First-principles data

| Crystal | Symmetry | Case | Theory | Remark | Result |
|---|---|---|---|---|---|
| CuPt<sub>2</sub> | No. 63 | - | r2SCAN | - | D(E) averaged from about 0.2 eV below to about 0.2 eV above E<sub>F</sub> 0.850 states/eV per atom |
| Nb<sub>3</sub>Pd | - | (010) thin film, about 9 Å thick ({110} on the underlying cubic axes) | WC | - | D(E) averaged from about 0.2 eV below to about 0.2 eV above E<sub>F</sub> 1.029 states/eV per atom |
| (110)-oriented CoMoNb<sub>2</sub> surface | No. 225 | 6.6 Å film | optPBE-vdW | - | D(E) averaged from about 0.2 eV below to about 0.2 eV above E<sub>F</sub> 1.136 states/eV per atom; spin polarization around the Fermi energy -0.07 %; max. atomic spin moment m<sub>s</sub> 1.106 μ_B |
| (110)-oriented MoTa<sub>3</sub> surface | No. 225 | 4.6 Å film | vdW-DF3-opt2 | - | D(E) averaged from about 0.2 eV below to about 0.2 eV above E<sub>F</sub> 1.417 states/eV per atom |
| AlNiTh | No. 189 | - | r2SCAN | - | D(E) averaged from about 0.2 eV below to about 0.2 eV above E<sub>F</sub> 0.396 states/eV per atom |
| (001)-oriented C<sub>4</sub>MoTi<sub>4</sub> surface | No. 87 | 6.5 Å film | r2SCAN | - | D(E) averaged from about 0.2 eV below to about 0.2 eV above E<sub>F</sub> 0.401 states/eV per atom |
| FeLaMnSi<sub>2</sub> | No. 119 | - | HSE06 | - | D(E) averaged from about 0.2 eV below to about 0.2 eV above E<sub>F</sub> 0.415 states/eV per atom; spin polarization around the Fermi energy -38.89 %; max. atomic spin moment m<sub>s</sub> 3.920 μ_B |
| (100)-oriented LaZn<sub>4</sub> surface | No. 63 | 6.2 Å film | r2SCAN | doubtful | D(E) averaged from about 0.2 eV below to about 0.2 eV above E<sub>F</sub> 0.687 states/eV per atom |